Simulation summary

Within r2SCAN, a bismuth-on-vanadium substitution (Bi<sub>V</sub>) in V<sub>2</sub>N (divanadium nitride) (P-31m) (remark: not checked against measurements) is found to have a Bi impurity formation energy, referenced to bulk Bi and bulk V of 6.85 eV.
A freestanding 0.66-nm-thick (001)-oriented thin film of Al<sub>3</sub>Hf (I4/mmm) (tI8 D0₂₂ lattice, 3 layers thick, both surfaces Al-terminated, at 300 K, conduction along [010]) was studied in PBEsol on rescaled r²SCAN geometries (remark: not checked against measurements), where its ballistic Landauer conductance per unit width at μ − E<sub>F</sub> = -0.2 eV equals 3.87 G₀/nm, its ballistic Landauer conductance per unit width at μ − E<sub>F</sub> = -0.1 eV equals 3.82 G₀/nm, its ballistic Landauer conductance per unit width at μ − E<sub>F</sub> = +0.1 eV equals 5.87 G₀/nm and its ballistic Landauer conductance per unit width at μ − E<sub>F</sub> = +0.2 eV equals 6.12 G₀/nm.